When a Ga atom (bonded to 4 O at 1.84 to 1.91 Å) in amorphous InGaZnO₄ quenched at 270 K/ps (defect-free, quenched sample 6) is calculated with LAK on r2SCAN geometries (remark: such values missed their lab check; a learned potential made the glass), the ⁷¹Ga quadrupolar coupling constant C_Q is 13.6 MHz. When an O atom (in C4H9AlO; bonded to C and Al; accepting an H bond from O) of the adsorbed product of the step O-AlMe(OiPr)* + H → O-Al(OiPr)(CH2)* + H2 (earlier: AlMe2(OiPr) monomer binds at O-H and loses Me as CH4) on low-cristobalite SiO₂ (101) facet terminated by single silanols at 4.9/nm² (coverage 0.61 per nm²) is calculated with PBEsol ΔSCF on r2SCAN+rVV10 geometries (remark: its lab check passed, but had no case like this; the product may have lower forms), the binding energy Eb of the oxygen 1s level with respect to the vacuum level of the surface without adsorbates (calibrated to one measured line) is 536.91 eV and the oxygen 1s core-electron binding energy shift (ΔCEBE) from the same level in the substrate is -1.03 eV. When SiCl(CH₃)₃ + AlH₃ → SiH(CH₃)₃ + AlH₂Cl (gas-phase ligand exchange) is calculated with ωB97X-D3(BJ), the distance between the Si and Cl atoms of the reacting bond in the first reactant is 2.08 Å, the Mayer bond index for the Si-Cl bond that reacts in the first reactant is 1.09, the Hirshfeld partial charge on the Si atom of the first reactant is 0.39 e, the d(Al–H) of the reacting bond in the second reactant is 1.59 Å, the Al–H Mayer bond order in the second reactant (reacting bond) is 0.95 and the q_Hirshfeld(Al) in reactant 2 is 0.49 e. When a Pt substitutional on C in 3C-silicon carbide (space group F4̄3m, cubic) (charge +2, no free-carrier scattering, 1e20 defects/cm³) is calculated with PBEsol (partly with r2SCAN force constants) + T-matrix and Boltzmann transport (remark: the same calculation in r2SCAN missed its lab check on dopants that give free carriers; the defect's scattering is probably a little low; from a small supercell, whose images affect the defect strongly), the mean defect-induced phonon scattering rate at 2 THz is 33 ns⁻¹, the mean defect-induced phonon scattering rate at 3 THz is 91 ns⁻¹, the mean defect-induced phonon scattering rate at 4 THz is 27 ns⁻¹, the mean defect-induced phonon scattering rate at 6 THz is 38 ns⁻¹, the mean defect-induced phonon scattering rate at 8 THz is 110 ns⁻¹ and the mean defect-induced phonon scattering rate at 12 THz is 120 ns⁻¹. We ran HSE06-D3(BJ)//r2SCAN+rVV10 on the reaction SiH4(g) + Cl* → SiH3* + HCl(g) (exchange with a surface group; the two bonds swap partners) at a surface Si atom on Cl-covered Si(110) (1.25 nm² cell) (remark: not checked against measurements; includes the strain of a crowded layer) and found that its ΔE‡ (from the adsorbed state) is 3.53 eV, its transition-state energy relative to the separated reactants is 3.33 eV, its reverse barrier from the adsorbed products is 2.96 eV and its overall energy barrier including desorption (largest rise from any state to a later one) is 3.53 eV. When the gas-phase reaction Al(CH3)F2 → AlF2 + CH3 is calculated with a collision-limit estimate on PBE0-D3(BJ) with Lindemann falloff (remark: not checked against measurements), the log10 of the upper limit to the rate constant in s⁻¹ at 300 °C in 100 Pa of N₂ is -14.0. When atomic H adsorbed on Rh(111) precovered with 5.7 CO per nm² (1.57 nm² cell) is calculated with r2SCAN+rVV10//rev-vdW-DF2 (remark: the same calculation in rev-vdW-DF2 missed its lab check on clean surfaces; the slab's lower magnetic state isn't used; the clean surface's cell may differ in width), the adsorption energy penalty vs. the clean surface (positive = weaker binding) is -0.05 eV. We ran r2SCAN on a vanadium substitutional in C (carbon) (space group Fd3̄m, cubic) (in its lowest form at each charge) and found that its charge-state +1 relaxation volume, Fermi level pinned to the valence band edge is 9.8 Å³, its V_rel (q = +1, EF = CBM) is 10.7 Å³, its dE_f/dε_∥ ((001) biaxial strain, tension positive, charge state +1, EF = E_VBM) is -495 meV/%, its strain derivative of the defect formation energy for uniaxial stress along [110] (tensile strain positive), charge state +1, EF at the VBM, minimum over defect orientations is -339 meV/% and its formation energy change per unit tensile strain under [110] uniaxial stress, highest value over orientations, q = +1, EF at the valence band maximum is -149 meV/%. When AlMe3 adsorbed on a free monolayer of MoSe2 (coverage 0.66 per nm², intact) is calculated with ωB97M-V//r2SCAN+rVV10 (remark: not checked against measurements), the adsorption energy referenced to half a gas-phase Al2Me6 dimer is -0.14 eV. When osmium–aluminum divacancy in Os₂Al₃ (space group I4/mmm, tetragonal) is calculated with PBEsol + transition-state theory with r2SCAN vibrations (remark: the same calculation in r2SCAN missed its lab check on diffusion in compounds; a lower path may exist; uses lower magnetic states in which it wasn't relaxed; an unusually small prefactor, for which the harmonic approximation is untested), the log10 of the defect diffusivity in the basal plane in cm²/s at 300 °C is -17.2. We ran transition-state theory on HSE06-D3(BJ)//r2SCAN+rVV10 on the reaction O-H* + HfCp(NMe2)3 → O-Hf(C5H5)(NMe2)2* + HNMe2 (HfCp(NMe2)3 = (cyclopentadienyl)tris(dimethylamido)hafnium) on OH-terminated amorphous HfO₂ (6.7 OH nm⁻²) (1.19 nm² cell, gas at 10 Pa) (remark: r2SCAN+rVV10 missed its lab check on sticking probabilities; a lower path may exist; one patch of a glass that a learned potential made) and found that its base-10 logarithm of the reverse rate coefficient in s⁻¹ at 250 °C is 8.2 and its decadic logarithm of the reaction probability per incident molecule at 250 °C is 0.0. When the reaction BuCN → C5H8N* + H* (by C-H scission, with the H going to the surface's N; BuCN = pentanenitrile) on clean TiN(100) surface (1.16 nm² cell) is calculated with r2SCAN+rVV10 (remark: not checked against measurements), the ΔEr for forming the adsorbed products from the non-interacting reactants is -0.49 eV. When the gas-phase reaction Ga(NEtMe)3 → GaH(NEtMe)2 + MeN=CHMe is calculated with ωB97M-V//PBE0-D3(BJ) (remark: not checked against measurements), the reaction enthalpy ΔHr at T = 298 K is 87.4 kJ/mol, the ΔGr at 298 K and 1 bar is 35 kJ/mol, the ΔGr at 500 K and 1 bar is -3 kJ/mol and the ΔGr at 700 K and 1 bar is -42 kJ/mol. We ran transition-state theory on rev-vdW-DF2//r2SCAN+rVV10 on the reaction [C5H4N]* + Mo(CO)6 → [C5H4N]Mo(CO)5* + CO at a full inhibitor layer of pyridine (bound by pyridine → C5H4N* + ½ H2; 4.6 per nm²) on bare (110) face of molybdenum (1.54 nm² cell, gas at 10 Pa) (remark: not checked against measurements; a higher saddle may lie on the way; from a constrained structure, not a true saddle; with estimated vibrations) and found that its Ea(from adsorbed state, 250 °C) in the Arrhenius rate law is 3.27 eV, its decadic logarithm of the rate coefficient in s⁻¹ for reaction out of the adsorbed state at 250 °C is -22.5, its base-10 logarithm of the reverse rate coefficient in s⁻¹ at 250 °C is -4.8 and its decadic logarithm of the reaction probability per incident molecule at 250 °C is -36.6. We ran r2SCAN on the Σ11 (77-1)/(-5-57)[1-10] asymmetric tilt grain boundary in fcc Al (remark: this method missed its lab check) and found that its γGB is 0.544 J/m² and its area-normalised excess volume is 0.34 Å. When an isolated P⁰–Au⁰ atom pair (lowest electronic state found) is calculated with scalar-relativistic r2SCAN, the energy of the highest occupied orbital at an internuclear distance of 0.6 Å is -7.39 eV, the energy of the highest occupied orbital at an internuclear distance of 0.7 Å is -7.56 eV, the energy of the highest occupied orbital at an internuclear distance of 0.8 Å is -6.34 eV, the energy of the highest occupied orbital at an internuclear distance of 0.9 Å is -5.55 eV, the energy of the highest occupied orbital at an internuclear distance of 1 Å is -5.25 eV and the energy of the highest occupied orbital at an internuclear distance of 1.1 Å is -5.86 eV.